First-principles data

Compound; Symmetry; Case; Method; Remark; Result; measured
AuCr2FeO4; C2/m; -; DFT-PBE; -; ΔE_f -1.27 eV per atom; -
MgPbO3; Pnma; at 5 GPa; DFT-PBEsol; -; calculated lowest direct band-gap energy E_dir 0.752 eV; -
Gd2Cu9Fe3Sb7; P-6; -; PBE+U; -; largest atomic spin magnetic moment 6.960 μB; -
Ni3Fe; R-3m; -; PW91; -; "near-Fermi-level density of states (DOS, window half-width ≈ 0.2 eV) 1.134 states/eV per atom; average Fermi velocity 2.831 10⁵ m/s; DOS spin polarization near E_F -70.41 %; largest atomic spin magnetic moment 2.561 μB"; Ni3Fe (phase not stated): ordered moment = 2.91 μB (for Fe)
KCdAs; P4/nmm; -; DFT-PBEsol; -; "crystallographic density D_x 4.656 g/cm³; average nearest-neighbor distance ⟨d_NN⟩ 2.989 Å; length of lattice vector a 4.521 Å; c-axis lattice parameter 7.903 Å; average of the 4 shortest interatomic distances from the Cd site 2.792 Å"; -
rock-salt PbTe; Fm-3m; -; DFT (r2SCAN); -; bulk elastic modulus 44 GPa; bulk modulus = 41.1 GPa (NaCl type, single crystal, 298 K, ultrasonic)
omega-phase Ti; -; +3% biaxial strain in the (10-10) plane, other dimensions held; GFN1-xTB (tight binding); -; softest optical mode frequency at q = 0 (negative if unstable) 31.05 cm-1; -
Ru3Rh; P-6m2; -; MACE-MPA-0 (machine-learned potential); -; ΔE_f 0.01 eV per atom; -
TiZr2TaSi4; Pmm2; +2.4% uniaxial strain along [010]; PET-OMAD-S (machine-learned potential); -; "total energy per atom referenced to zero strain 4.335 meV atom⁻¹; uniaxial stress (+ tensile, − compressive) 3.535 GPa"; -
Ba2ZrPbO6; Fm-3m; -0.75% biaxial strain in the (111) plane; DFT-PBEsol; -; electron band mass 0.37 m0; -
CdZnS2; P-4m2; -1.5% uniaxial strain along [100]; Stillinger-Weber (force field); -; "total energy per atom referenced to zero strain 1.715 meV atom⁻¹; uniaxial stress (+ tensile, − compressive) -1.627 GPa"; -
CsFeS2; Immm; -; PBE0; -; calculated energy band gap 3.38 eV; -
ferroelectric orthorhombic ZrO2; -; -2% biaxial strain in the (001) plane; HSE06@PBE; -; calculated energy band gap 5.92 eV; unstrained ZrO2 (monoclinic, P21/c): band gap = 5.83 eV (direct)
In3GaN3As; Amm2; +1.5% shear strain between [001] and [100]; SevenNet-l3i5 (machine-learned potential); -; "total energy per atom referenced to zero strain 0.559 meV atom⁻¹; stress in shear 0.674 GPa"; -
Li2NbBiO6; R-3; -; DFT-PBEsol; -; volume 11.2 Å^3/atom; -
NaSn3; Pm-3m; -1.2% uniaxial strain along [001]; DFT (r2SCAN); doubtful; average Fermi velocity 7.431 10⁵ m/s; -